First-principles data

monolayer WSi2N4 on NbS2
functional: r2SCAN+rVV10 with HSE06 band edges
remark: this method failed a lab check: a barrier's change between two contacts, against spectra
electron Schottky barrier: 2.38 eV
hole Schottky barrier: 0.317 eV

CaSnO3(01-12) [R-3] deposited on Si(110) [Fd-3m]
functional: r2SCAN+rVV10 with HSE06 band edges
valence-band offset (CaSnO3 minus Si): -3.46 eV
conduction-band offset (CaSnO3 minus Si): 0.228 eV

Pnma SrZrO3(001) on F-43m BeTe(110)
functional: r2SCAN+rVV10 with HSE06 band edges
valence-band offset (SrZrO3 minus BeTe): -3.51 eV
conduction-band offset (SrZrO3 minus BeTe): -0.589 eV

Fm-3m CoO(100) on R-3m CuCrO2(1-102)
functional: r2SCAN+rVV10
work of separation: 2.07 J/m^2
smallest cross-interface atomic separation: 1.97 Å
interfacial dipole: -0.589 eV

AlGaSb2(001)–Tl interface
functional: DFT (r2SCAN)
interfacial energy σ: 0.470 J/m^2

Fm-3m Al(111) on Fm-3m CdF2(111)
functional: r2SCAN+rVV10
smallest cross-interface atomic separation: 1.75 Å
interfacial dipole: -0.277 eV

MgSc on amorphous HfSiO4
functional: DFT (r2SCAN)
remark: a learned potential made the glass; this method failed a lab check: effective work function on HfO₂
gate electrode EWF: 3.73 eV

KMgF3(110) [Pm-3m] on GaAs(110) [F-43m], lattice match 2
functional: r2SCAN+rVV10
work of separation: 0.774 J/m^2
smallest cross-interface atomic separation: 2.06 Å
interfacial dipole: -1.46 eV